Boltzmann transport with scattering in proportion to the density of states (r²SCAN's bands fitted to HSE06's, with spin-orbit coupling) run on Zr2Ni2InBi (space group I-42d), temperature: 900, bands: hse06 finished: Seebeck coefficient α (no doping, 900 K, 1/τ ∝ DOS) = -275 μV K⁻¹
Boltzmann transport with scattering in proportion to the density of states (r²SCAN's bands fitted to HSE06's, with spin-orbit coupling) run on CuAu3Ga2Al2Te8 (space group P-4), temperature: 900, bands: hse06 finished: Seebeck coefficient α (no doping, 900 K, 1/τ ∝ DOS) = -423 μV K⁻¹
Boltzmann transport with scattering in proportion to the density of states (r²SCAN's bands fitted to HSE06's, with spin-orbit coupling) run on Ag3AuIn2Ga2Te8 (space group P-4), temperature: 900, bands: hse06 finished: Seebeck coefficient α (no doping, 900 K, 1/τ ∝ DOS) = -381 μV K⁻¹
Boltzmann transport with scattering in proportion to the density of states (r²SCAN's bands fitted to HSE06's, with spin-orbit coupling) run on Sn2TeS (space group Pmn21), temperature: 900, bands: hse06 finished: Seebeck coefficient α (no doping, 900 K, 1/τ ∝ DOS) = 248 μV K⁻¹